Simulation summary

Calculations on perovskite BaZrO3:Zn,Nb (1 Zn_Zr + 2 Nb_Zr per 8 f.u.) (stress-free P4/m structure, most stable ordering found, pseudocubic frame with a ≤ b ≤ c) with DFT (LDA) (remark: the same calculation in r2SCAN+rVV10 missed its lab check) yield a frequency of the soft mode polarized along a of 114 1/cm, a soft TO mode frequency for E ∥ b of 74 1/cm, an ω_soft (E ∥ c) of 74 1/cm, a fractional soft-mode contribution to ε_ion along a of 0.36, a relative weight of the soft mode in the phonon part of the permittivity (E ∥ b) of 0.21 and a relative contribution of the soft mode to the lattice dielectric constant along c of 0.21.

With r2SCAN+rVV10, we obtain for perovskite BaZrO3:Sc,Ta (1 Sc_Zr + 1 Ta_Zr per 8 f.u.) (stress-free P4/mmm structure, most stable ordering found, pseudocubic frame with a ≤ b ≤ c) (remark: this method missed its lab check; its symmetry isn't settled) a frequency of the soft mode polarized along a of 113 1/cm, a soft TO mode frequency for E ∥ b of 113 1/cm, an ω_soft (E ∥ c) of 116 1/cm, a fractional soft-mode contribution to ε_ion along a of 0.39, a relative weight of the soft mode in the phonon part of the permittivity (E ∥ b) of 0.39 and a relative contribution of the soft mode to the lattice dielectric constant along c of 0.45.

Calculations on BaZrO3 perovskite (1 In replacing Zr, 1 H interstitial, 8-f.u. cell) (unstressed, most stable arrangement identified, Pm space group, pseudo-cubic notation with a ≤ b ≤ c) with DFT (LDA) (remark: the same calculation in r2SCAN+rVV10 missed its lab check) yield a frequency of the soft mode polarized along a of 114 1/cm, a soft TO mode frequency for E ∥ b of 107 1/cm, an ω_soft (E ∥ c) of 132 1/cm, a fractional soft-mode contribution to ε_ion along a of 0.24, a relative weight of the soft mode in the phonon part of the permittivity (E ∥ b) of 0.25 and a relative contribution of the soft mode to the lattice dielectric constant along c of 0.14.

With DFT-PBEsol, we obtain for perovskite-phase CaTiO3 with Na occupying 2 of the Ca sites and Nb occupying 2 of the Ti sites in 8 formula units (one special quasirandom structure, stress-free, space group P1, pseudo-cubic axes ordered a ≤ b ≤ c) (remark: the same calculation in r2SCAN+rVV10 missed its lab check; the perovskite cell's tilts and polarity may come from its cation order; the cell is polar, so this may be a frozen ferroelectric's response) a frequency of the soft mode polarized along a of 74 1/cm, a soft TO mode frequency for E ∥ b of 88 1/cm, an ω_soft (E ∥ c) of 92 1/cm, a fractional soft-mode contribution to ε_ion along a of 0.46, a relative weight of the soft mode in the phonon part of the permittivity (E ∥ b) of 0.18 and a relative contribution of the soft mode to the lattice dielectric constant along c of 0.14.